{"formula": "the reaction WO(C2H5)Cl3* → WO(C2H4)Cl3* + H* on W(110)", "xc": "rev-vdW-DF2", "remark": "this method puts whole depositions too far uphill; a bond is so stretched that an adsorbate may be little more than its pieces", "reaction energy (each species adsorbed separately) [eV]": -0.69}
{"formula": "Mo–(CH3)3CN bond cleavage in adsorbed Mo((CH3)3CN) on Mo(321), with both fragments staying adsorbed", "xc": "rev-vdW-DF2", "remark": "this method puts whole depositions too far uphill", "reaction energy (each species adsorbed separately) [eV]": 0.09}
{"formula": "the reaction cyclo[C(C)CCHC(CC)CHCH]* → CCHC(CC)CHCHCC* on Ru(0001) precovered with 9.8 O per nm²", "case": "1.02 nm² cell", "xc": "r²SCAN+rVV10//rev-vdW-DF2", "remark": "not checked against measurements; the layer rearranges into a higher form than its reference, and a lower one may exist; an adsorbed state may be short-lived", "reaction energy (each species adsorbed separately) [eV]": 0.37}
{"formula": "reaction Ir(MeCp)* + H* → Ir* + MeCpH* on Ir(111)", "case": "MeCpH: 1-methylcyclopentadiene", "xc": "r²SCAN+rVV10//rev-vdW-DF2", "remark": "this method puts whole depositions too far uphill", "reaction energy (each species adsorbed separately) [eV]": 1.14}
{"formula": "the reaction SiI* + H* → HI* + Si* on Co/Si-terminated CoSi(100)", "xc": "rev-vdW-DF2", "remark": "not checked against measurements", "reaction energy (each species adsorbed separately) [eV]": 1.19}
{"formula": "amorphous SiO2 with 4.1 OH/nm²", "case": "reaction O-H* + Hf(MeCp)2Me(OMe) → O-Hf(MeCp)2Me* + MeOH (Hf(MeCp)2Me(OMe) = methoxo(methyl)bis(methylcyclopentadienyl)hafnium) at a full inhibitor layer of acetic acid (bound by AcOH + OH* → C2H3O2* + H2O; 3.4 per nm²), 1.45 nm² supercell", "xc": "optB88-vdW//r²SCAN+rVV10", "remark": "not checked against measurements; a spectator ligand has slipped on or left its metal; one patch of a glass that a learned potential made; the slab has a lower form", "reaction energy (from the separated reactants to the adsorbed products) [eV]": 0.90, "reaction energy (from the separated reactants to the separated products) [eV]": 1.09}
{"formula": "decomposition of adsorbed Al(N(CH3)2)3Cl to adsorbed Al(N(CH3)2)3 and adsorbed Cl on γ-TiAl(110) with Al termination", "xc": "RPBE//rev-vdW-DF2", "remark": "this method puts whole depositions too far uphill", "reaction energy (each species adsorbed separately) [eV]": -0.05}
{"formula": "Ni–CH3NC(CH3)NCH2 bond cleavage in adsorbed Ni(CH3NC(CH3)NCH2) on Ni(111), with both fragments staying adsorbed", "xc": "RPBE//rev-vdW-DF2", "remark": "this method puts whole depositions too far uphill", "reaction energy (each species adsorbed separately) [eV]": 0.38}
{"formula": "reaction Mo(N(CH3)2)* + H* → Mo* + HN(CH3)2* on Si-terminated hexagonal MoSi2(10-11)", "xc": "RPBE//rev-vdW-DF2", "remark": "this method puts whole depositions too far uphill", "reaction energy (each species adsorbed separately) [eV]": 0.89}
{"formula": "amorphous InGaZnO4 with 6.9 OH/nm²", "case": "reaction OH* + BuSH → SBu* + H2O (BuSH = butanethiol), 1.16 nm² supercell", "xc": "optB88-vdW//r²SCAN+rVV10", "remark": "not checked against measurements; one patch of a glass that a learned potential made; the slab has a lower form", "reaction energy (from the separated reactants to the adsorbed products) [eV]": -0.72, "reaction energy (from the separated reactants to the separated products) [eV]": -0.59, "desorption energy of the gaseous product [eV]": 0.14}
{"formula": "CHCCH(a) → CHC(a) + CH(a), NiSi(111), Ni/Si termination", "xc": "RPBE//rev-vdW-DF2", "remark": "not checked against measurements", "reaction energy (each species adsorbed separately) [eV]": 0.68}
{"formula": "conversion of adsorbed TiI4 and adsorbed SiCl3 into adsorbed TiI3 and adsorbed SiCl3I on Si-terminated C54-TiSi2(111)", "xc": "rev-vdW-DF2", "remark": "this method puts whole depositions too far uphill", "reaction energy (each species adsorbed separately) [eV]": 0.46}
{"formula": "amorphous SiCN:H with a hydrogen content of 39 at.% (simulation cell Si36N22C28H54)", "case": "reaction Si-CH3 + NH3 → Si-NH2 + CH4 of one molecule with one Si-CH3 bond, scissile bond of 1.85 Å chosen to give a low-energy product, attacked Si center bearing 2 N and 2 C, departing C bearing 3 H and 1 Si, angled 108°, 110° and 114° from that bond", "xc": "r²SCAN+rVV10", "remark": "this method missed its lab check on reaction energies; the glass is a bond-switching model", "reaction energy (from the free gas and the empty glass, with the by-product removed to the gas, negative if favourable) [eV]": -1.02}
{"formula": "Si(110) surface with each topmost Si atom bonded to one F atom", "case": "etch step (*Si)SiF3 → *SiF + SiF2(g) (SiF2 leaving; once the site has reacted with 2 F2), 1.25 nm² surface cell", "xc": "HSE06-D3(BJ)//r²SCAN+rVV10 with a ωB97M-V cluster correction", "remark": "r2SCAN+rVV10 missed its lab check on desorption; may include the relief of strain in an etched pit", "reaction energy (to the separated products) [eV]": 0.89, "desorption energy of the gaseous product [eV]": 0.20}
{"formula": "amorphous Al2O3 with 7.2 OH/nm²", "case": "reaction O-H* + AlMe2(OiPr) → O-AlMe(OiPr)* + CH4 (AlMe2(OiPr) = isopropoxodimethylaluminium) at a full inhibitor layer of aniline (bound by aniline + OH* → C6H6N* + H2O; 4.5 per nm²), less one molecule per cell,, 1.11 nm² supercell", "xc": "HSE06-D3(BJ)//r²SCAN+rVV10", "remark": "not checked against measurements; one patch of a glass that a learned potential made; other bonds change too; the slab has a lower form", "reaction energy (from the separated reactants to the adsorbed products) [eV]": -1.39, "reaction energy (from the separated reactants to the separated products) [eV]": -2.53}
{"formula": "W(CH3)* → W(CH2)* + H* on the Si-terminated tetragonal WSi2(112) surface", "xc": "RPBE//rev-vdW-DF2", "remark": "this method puts whole depositions too far uphill", "reaction energy (each species adsorbed separately) [eV]": 0.12}